hydroxylated monoclinic HfO2(-111), with 2.3 terminal OH and 2.3 bridging OH per nm², O atom (in CH3O; bonded to C, and to Hf of the surface; accepting 2 H bonds from O) of reacted SiMe3(OMe) (split into C3H9Si (on O) and CH3O (on Hf)), coverage 0.76 per nm² | r2SCAN ΔSCF on r2SCAN+rVV10 geometries (remark: its lab check passed, but had no case like this; other products may be lower) | oxygen 1s ionisation energy referred to the adsorbate-free surface's vacuum level after calibration against a single measured line: 536.10 eV | O 1s binding energy shift relative to the substrate peak: 0.90 eV | initial-state contribution to the substrate-referenced oxygen 1s binding-energy shift: 0.15 eV | final-state relaxation term in BE(O 1s) − BE(substrate O 1s): 0.75 eV
OH-terminated α-cristobalite SiO2(101) bearing 4.9 single Si–OH groups per square nanometer, surface O atom (bonded to Si, and to B of the adsorbate; 0.3 Å below the adsorbate-free surface's top heavy atom) beside the adsorbed product of the step O-H* + B2H6 → O-B2H5* + H2, at a coverage of 0.61/nm² | PBEsol ΔSCF on r2SCAN+rVV10 geometries (remark: its lab check passed, but had no case like this; the product may have lower forms) | oxygen 1s ionisation energy referred to the adsorbate-free surface's vacuum level after calibration against a single measured line: 538.15 eV | O 1s binding energy shift relative to the substrate peak: 0.21 eV
amorphous Al2O3 with 7.2 OH groups/nm², surface O atom (bonded to Al, and to Mo of the adsorbate; 2.1 Å below the adsorbate-free surface's top heavy atom) beside intact adsorbed MoF6, at a coverage of 0.90/nm² | PBEsol ΔSCF on r2SCAN+rVV10 geometries (remark: its lab check passed, but had no case like this; one small patch, and a learned potential made the glass; the surface is metastable, as it has a lower form; includes a rearrangement of the slab; at best metastable, as a reacted form is lower; a bond of the surface opens) | oxygen 1s ionisation energy referred to the adsorbate-free surface's vacuum level after calibration against a single measured line: 536.65 eV | O 1s binding energy shift relative to the substrate peak: 0.61 eV